abstraction BCl3(g) + SiCl3(g) → BCl2(g) + SiCl4(g) by PW6B95-D3(BJ)//ωB97X-D3(BJ) → enthalpy of reaction at 298 K 43.9 kJ/mol
the gas-phase reaction Sb(OMe)3 → SbH(OMe)2 + HCHO by CCSD(T)//PBE0-D3(BJ) (remark: not checked against measurements) → reaction enthalpy at 298 K 138.3 kJ/mol
gas-phase reaction Sn(OEt)4 → Sn(OH)(OEt)3 + C2H4 by CCSD(T)//PBE0-D3(BJ) (remark: not checked against measurements) → reaction enthalpy at 298 K 53.4 kJ/mol
gas-phase reaction La(NEt2)3 → La(NHEt)(NEt2)2 + C2H4 by PBE0-D3(BJ) (remark: not checked against measurements) → reaction enthalpy at 298 K 95.2 kJ/mol, reaction entropy ΔS_r (298 K, 1 bar) 179 J/(mol K)
gas-phase reaction H2O + cyclo[OSiH2OSiH2OSiH2OSiH2] → HOSiH2OSiH2OSiH2OSiH2OH, second reactant: a molecular model of a siloxane ring of four Si; surface modeled: silica by CCSD(T)//ωB97X-D3(BJ) (remark: not checked against measurements) → enthalpy of reaction at 298 K -1.3 kJ/mol
bimolecular gas-phase insertion step SiF2 + SiCl4 → SiCl3SiClF2 by PW6B95-D3(BJ)//ωB97X-D3(BJ) → enthalpy of reaction at 298 K -132.1 kJ/mol
gas-phase reaction Te(NEtMe)2 → TeH(NEtMe) + MeN=CHMe by PBE0-D3(BJ) (remark: not checked against measurements) → reaction enthalpy at 298 K 57.6 kJ/mol, reaction entropy ΔS_r (298 K, 1 bar) 190 J/(mol K)
gas-phase reaction V(OiPr)4 → V(OH)(OiPr)3 + propene by PBE0-D3(BJ) (remark: not checked against measurements) → reaction enthalpy at 298 K 82.1 kJ/mol, reaction entropy ΔS_r (298 K, 1 bar) 187 J/(mol K)
gas-phase reaction Si(CH3)3(NHSi(CH3)3) + Si(NH2)4 → Si(CH3)3(NH2) + Si(CH3)3(NHSi(NH2)3), second reactant: a molecular model of an amino group; surface modeled: silicon nitride by PBE0-D3(BJ)//ωB97X-D3(BJ) (remark: not checked against measurements) → enthalpy of reaction at 298 K 1.3 kJ/mol
gas-phase reaction Te(tBu)2 + HF → Te(tBu)F + isobutane by PBE0-D3(BJ) (remark: not checked against measurements) → reaction enthalpy at 298 K 2.7 kJ/mol, reaction entropy ΔS_r (298 K, 1 bar) 40 J/(mol K)
formation of [RhH(acac)Cl] from [Rh(acac)] and HCl by gas-phase oxidative addition, acac: acetylacetonate by PW6B95-D3(BJ)//ωB97X-D3(BJ) (remark: the same calculation in ωB97M-V missed its lab check on transition metals' reaction enthalpies; a ground state's spin is unsure) → enthalpy of reaction at 298 K -155.1 kJ/mol
gas-phase reaction Ru(cymene)(tmm) → Ru(cymene) + tmm, cymene: p-cymene, tmm: trimethylenemethane by RPBE//PBE0-D3(BJ) (remark: not checked against measurements; a species has a lower, rearranged form) → reaction enthalpy at 298 K 435.6 kJ/mol